4H-SiC, interstitial Al atom, 4H polytype, charge +3 by r2SCAN meta-GGA -> radial distance R of the 4 nearest C atoms from Al 1.89 Å, Al–C bond-stretching force constant (4 nearest C neighbours) 12.7 eV/Å², radial distance R of the 6 nearest Si atoms from Al 2.38 Å, Al–Si bond-stretching force constant (6 nearest Si neighbours) 9.3 eV/Å²